Crystal & Space group & Case & Functional & Result & measured \\
\hline
NbRuN & P4/nmm & - & BEEF-vdW & lowest optical-branch frequency at the BZ center (negative for an imaginary mode) 87.23 1/cm & - \\
WMo2VSe8 & P3m1 & - & rVV10 & lowest optical-branch frequency at the BZ center (negative for an imaginary mode) 14.90 1/cm & - \\
Mn2IrCo2PdGa2 & P-4m2 & - & SevenNet-l3i5 (machine-learned potential) & lowest optical-branch frequency at the BZ center (negative for an imaginary mode) 46.65 1/cm & - \\
LaPd6Sb & P4/mmm & - & DFT (PBEsol) & lowest optical-branch frequency at the BZ center (negative for an imaginary mode) 73.78 1/cm & - \\
MgPd4Cu4 & I4/mmm & - & PET-OMat-S (machine-learned potential) & lowest optical-branch frequency at the BZ center (negative for an imaginary mode) 116.8 1/cm & - \\
La4HfZrO10 & Amm2 & - & MACE-MPA-0 (machine-learned potential) & lowest optical-branch frequency at the BZ center (negative for an imaginary mode) 49.06 1/cm & - \\
NaNCO & R3m & at p = 4 GPa & DFT (PBEsol) & lowest optical-branch frequency at the BZ center (negative for an imaginary mode) 147.8 1/cm; ε∞ (isotropic average) 2.313; long-wavelength index of refraction (isotropic average) 1.521; birefringence (ne − no) 0.270 & NaNCO (F5_1 type, R3m) at ambient pressure: refractive index 1.389 (at 589 nm, in the basal plane) \\
ScPt5As & P4/mmm & - & DFT (PBEsol) & lowest optical-branch frequency at the BZ center (negative for an imaginary mode) 83.99 1/cm & - \\